Simulation summary

Crystal, Symmetry, Case, Theory, Remark, Result
GeSi₂C₂Sn, Imm2, -, DFT (PBEsol), -, mean atomic volume 14.7 Å³ per atom
Zr₂CS MAX phase, P6₃/mmc, "B-for-C substitution, 1 in 8", DFT (r2SCAN), doubtful: it includes the strain energy of another functional's geometry, substitution energy E_sub 0.61 eV
polar orthorhombic HfO₂, Pca2₁, "(100) surface, 10.5 Å film", PBE0@PBE, -, VBM depth below vacuum 8.68 eV
trigonal Te, P3₂21, "(101̄1) surface, 8.4 Å film", DFT (PBEsol), -, surface energy 0.36 J m⁻²
B1 ZnO, -, "(110) surface, 10.7 Å film", r2SCAN+D3(BJ), doubtful: it includes the strain energy of another functional's geometry, surface energy 2.04 J m⁻²
AlGa₂Sb₃, P1, "Ge-for-Ga substitution (site 2 of 4), 1 in 8", DFT (PBE), -, length of lattice vector a 4.427 Å; b lattice parameter 7.655 Å; unit-cell parameter c 11.65 Å; average bond length at the dopant site (4 nearest neighbors) 2.747 Å; volumetric strain based on volume per atom 1.199 %
GaInN₂, Cm, -, DFT (r2SCAN), -, electron effective mass 0.10 mₑ
NaLiBa2As2, P-62m, "Sb substituting for As (next to 6 Ba and 3 Na), 1 in 12", DFT (PBE), -, length of lattice vector a 8.077 Å; unit-cell parameter c 9.540 Å; average bond length at the dopant site (9 nearest neighbors) 3.416 Å; volumetric strain based on volume per atom 1.550 %